Crystal, Symmetry, System, Functional, Remark, ⁴⁵Sc quadrupolar coupling constant C_Q [MHz]
monoclinic ZrO2, P21/c, "Sc on Zr's site, charge +1, spin 1, about C1 symmetry, nucleus: Sc with 7 O at 2.10 to 2.22 Å, part of the defect, 2.16 Å from the atom with the most spin", PBEsol on HSE06 geometries, "not checked against measurements; a lower, rearranged state exists; the sign means little, as η is near 1", 8.43